PBEsol run on Nb3SnSe5S3, sheet (remark: doubtful: the cell and its end members may not have kept one structure) finished: energy of mixing from Nb3SnS8 and Nb3SnSe8 as such sheets = 5.608 meV/atom